According to GGA-PBEsol, CsNa$_{2}$VSe$_{4}$ [#121] has an elastic constant C33 of 26.25 GPa, an elastic constant C44 of 3.88 GPa, a Poisson's ratio (Hill average) of 0.369, a longitudinal speed of sound in a polycrystal of 2.741 km/s, a transverse speed of sound in a polycrystal of 1.248 km/s and an elastic Debye temperature of 133.5 K.